First-principles data

| crystal | symmetry | system | functional | remark | emission width at 300 K (hole capture at charge -3) [eV] |
|---|---|---|---|---|---|
| Al5C3N | P63/mmc | N_Al center, site 4f at 1/3 2/3 0.05 | r2SCAN with HSE06 band edges | further charges may be stable | 0.50 |